Computed values

L10 IrV was studied in optB88-vdW, where its density of states within about 0.2 eV of the Fermi level equals 1.141 states/eV per atom and its mean Fermi velocity equals 4.371 10⁵ m/s.

OTiY$_{3}$ (Pm$\bar{3}$m, no. 221) was studied in LAK, where its density of states within about 0.2 eV of the Fermi level equals 0.758 states/eV per atom, its spin polarisation near the Fermi level equals -30.12 % and its largest spin moment on one atom equals 1.500 μB.